First-principles data

formula & symmetry & system & functional & remark & result \\
\hline
BaLaCuBO5 & P4bm & - & vdW-DF-cx & - & mean density of states in a window of roughly ±0.4 eV centred on E_F 0.100 states/eV per atom \\
Ti2NbTa2C5 & Cm & neutral antisite Ti on the Ta sublattice (Ti_Ta) (site 1 of 2), cell size N_atoms = 30 & PBE & - & mean density of states in a window of roughly ±0.4 eV centred on E_F 0.309 states/eV per atom \\
SiSn & P3m1 & Mg substituting for Si (site 1 of 6), 16.7% Mg & PBEsol & - & mean density of states in a window of roughly ±0.4 eV centred on E_F 0.234 states/eV per atom \\
Ta2Mo2S7Te & Cm & As dopant on a S site (As_S) (site 1 of 7), 14.3% As substitution & LDA & - & mean density of states in a window of roughly ±0.4 eV centred on E_F 0.497 states/eV per atom \\
NiPtCd2Al8 & P2/m & - & LDA & - & mean density of states in a window of roughly ±0.4 eV centred on E_F 0.314 states/eV per atom \\
Pt9AuHg2P2 & Cm & close dopant pair & r2SCAN & - & mean density of states in a window of roughly ±0.4 eV centred on E_F 0.319 states/eV per atom; pair binding energy (negative = bound) 0.428 eV \\
HfTa4C5 & Immm & - & r2SCAN & - & mean density of states in a window of roughly ±0.4 eV centred on E_F 0.283 states/eV per atom \\
Li3N-type Na3N & - & O dopant on a N site (O_N), 8.33% O substitution & r2SCAN & - & mean density of states in a window of roughly ±0.4 eV centred on E_F 0.064 states/eV per atom \\
W4GaS8 & F-43m & - & revPBE & doubtful & mean density of states in a window of roughly ±0.4 eV centred on E_F 0.374 states/eV per atom \\
C15 ZrV2 & - & Co dopant on a vanadium site (Co_V), 1-in-16 replacement & r2SCAN & - & mean density of states in a window of roughly ±0.4 eV centred on E_F 1.448 states/eV per atom \\
WAsI & Pm & - & r2SCAN+D3(BJ) & - & mean density of states in a window of roughly ±0.4 eV centred on E_F 0.445 states/eV per atom \\
Ti2ZrNbGe2Si6 & C222 & - & PBE & - & mean density of states in a window of roughly ±0.4 eV centred on E_F 0.293 states/eV per atom \\
rhombohedral Bi & R-3m & Sb substituting for Bi, 3.12% Sb & r2SCAN & - & mean density of states in a window of roughly ±0.4 eV centred on E_F 0.170 states/eV per atom \\
B1 LuS & - & - & PBEsol & - & mean density of states in a window of roughly ±0.4 eV centred on E_F 0.388 states/eV per atom \\
ThCr4Al8 & I4/mmm & - & vdW-DF-cx & - & mean density of states in a window of roughly ±0.4 eV centred on E_F 0.787 states/eV per atom; spin polarization P close to the Fermi level -4.40 %; maximum atom-resolved spin moment 0.372 Bohr magnetons \\
AgCu3As4S4 & Pm & neutral S vacancy (V_S) (site 2 of 4), cell size N_atoms = 24 & PBEsol & - & mean density of states in a window of roughly ±0.4 eV centred on E_F 0.093 states/eV per atom \\
Pt2Si & P31m & neutral Pt-on-Si antisite (site 2 of 2), 27-atom cell & PBEsol & - & mean density of states in a window of roughly ±0.4 eV centred on E_F 0.431 states/eV per atom \\
SrCu2Sb2 & P4/nmm & neutral Sb vacancy (V_Sb) (4-fold site), cell size N_atoms = 30 & r2SCAN & - & mean density of states in a window of roughly ±0.4 eV centred on E_F 0.266 states/eV per atom \\
Ta2ZrN3 & P-6m2 & - & revPBE & - & mean density of states in a window of roughly ±0.4 eV centred on E_F 0.369 states/eV per atom \\
SnPt3S2Se6 & P3m1 & P dopant on a Se site (P_Se) (site 6 of 6), 1-in-24 replacement & r2SCAN+D3(BJ) & - & mean density of states in a window of roughly ±0.4 eV centred on E_F 0.145 states/eV per atom \\
Na4CaCS & P-6m2 & neutral Ca vacancy (V_Ca), cell size N_atoms = 28 & PBEsol & doubtful & mean density of states in a window of roughly ±0.4 eV centred on E_F 0.314 states/eV per atom \\
Sn2Si3C4Ge & Cm & N dopant on a C site (N_C) (site 3 of 4), 1-in-12 replacement & PBEsol & - & mean density of states in a window of roughly ±0.4 eV centred on E_F 0.159 states/eV per atom \\
Al2PBi & R3m & - & LDA & - & mean density of states in a window of roughly ±0.4 eV centred on E_F 0.070 states/eV per atom \\
MoN & P63/mmc & - & PBE & - & mean density of states in a window of roughly ±0.4 eV centred on E_F 0.421 states/eV per atom \\